Q: What does DFT (PBEsol) give for CeCuSb2 [P4/nmm]?
A: The atomic volume is 23 Å^3/atom.

Q: What does DFT (LDA) give for the cubic AlN(1 1 0) surface [F-43m, no. 216] (9.2 Å film)?
A: The mean nearest-neighbour distance is 1.831 Å, the height difference between the highest and lowest nuclei in the film is 7.638 Å and the minimum interatomic distance is 1.772 Å.

Task: estimate the DFT (r2SCAN) result for Fe5Co [Cmmm].
Answer: density of states within about 0.2 eV of the Fermi energy 0.533 states/eV per atom, spin polarization near the Fermi level -52.46 % and largest on-site spin moment 2.804 μ_B

Task: estimate the DFT (r2SCAN) result for Ni substituting for Ag in NaAgSc2Te2Se2 [P4/mmm] (1 in 4).
Answer: density of states within about 0.4 eV of the Fermi energy 0.228 states/eV per atom, spin polarization near the Fermi level 7.45 %, total magnetization of the cell 1.835 μ_B and largest on-site spin moment 1.197 μ_B

Task: estimate the r2SCAN+D4 result for BiSbSTe2 [R3m] (remark: doubtful: it includes the strain energy of another functional's geometry).
Answer: ΔE<sub>f</sub> -0.2 eV per atom

Q: What does DFT (PBEsol) give for Pb substituting for In (Pb<sub>In</sub>) (next to 6 In and 6 Nb) in hexagonal TiNbInC [P-6m2, no. 187] (1 in 8)?
A: The density of states within about 0.4 eV of the Fermi energy is 0.396 states/eV per atom.

Q: What does DFT (r2SCAN) give for Ge substituting for P (Ge<sub>P</sub>) in rhombohedral Al<sub>2</sub>NP [R-3m, no. 166] (1 in 7)?
A: The a is 3.141 Å, the lattice constant c is 16.74 Å, the doped-site bond distance d<sub>avg</sub>, averaged over the 6 nearest neighbours is 2.515 Å and the per-atom volume change ΔV/V<sub>0</sub> is 1.006 %.

Q: What does vdW-DF-C09 give for the trigonal BaZnO<sub>2</sub>(10-10) surface [P3<sub>1</sub>21, no. 152] (17.0 Å film)?
A: The IP is 3.6 eV.